Simulation summary

| Crystal | Space group | Case | Functional | Remark | Static dielectric constant κ | experiment |
|---|---|---|---|---|---|---|
| KAlSiO4 | I-4 | +1.2% biaxial strain in the (110) plane | DFT-PBEsol | - | 6 | - |
| K2MgGeTe4 | I-42m | - | DFT-PBEsol | doubtful | 11 | - |
| tetragonal RbNaTe | P4/nmm, no. 129 | - | DFT-PBEsol | - | 8 | - |
| monoclinic Cs₂SiS₃ | C2/m, no. 12 | ε_[010] = -2.25%, uniaxial | r2SCAN+D4 | - | 7 | - |
| LiZn2ScO4 | I-42m | on the lattice of LiZn2AlO4 | DFT (r2SCAN) | - | 7 | - |
| rhombohedral ordered Mg₀.₂Zn₀.₈Se₀.₆Te₀.₄ | R3m, no. 160 | - | DFT-PBEsol | doubtful | 10 | - |
| IrSbP | P21/c | -1.5% biaxial strain in the (001) plane | DFT (r2SCAN) | doubtful | 24 | - |
| orthorhombic Sr₂TaNO₃ | Cmcm, no. 63 | - | DFT-PBEsol | doubtful: two programs disagree under PBEsol | 98 | - |
| monoclinic ordered Mg₀.₅Zn₀.₂₅Cd₀.₂₅Te | Pm, no. 6 | under biaxial strain of -1.2% in the (001) plane | DFT (r2SCAN) | - | 9 | - |
| vacancy-ordered double perovskite rubidium hexachlorostannate | Fm3̄m, no. 225 | ε_[001] = -1%, uniaxial | DFT-PBEsol | - | 8 | - |
| monoclinic niobium(V) oxide | C2/m, no. 12 | +3% strain along the [001] axis, no transverse cell relaxation | DFT (r2SCAN) | - | 35 | unstrained Nb2O5 (amorphous): static permittivity 41.4 (ac value) |
| ZrGeO4 | Cmmm | - | r2SCAN+D3(BJ)-ATM | - | 23 | - |
| orthorhombic ordered In₀.₄Al₀.₆P₀.₈As₀.₂ | Imm2, no. 44 | - | r2SCAN+D3(BJ) | - | 11 | - |
| monoclinic LaCuSnS₃ | P2₁/m, no. 11 | (001)-plane biaxial strain: +2%, cell clamped out of plane | DFT-PBEsol | - | 22 | - |
| cubic Ba₂ScAuO₆ | Fm3̄m, no. 225 | - | DFT (r2SCAN) | - | 23 | - |
| SrCa5P3At3 | Cm | - | DFT (r2SCAN) | - | 12 | - |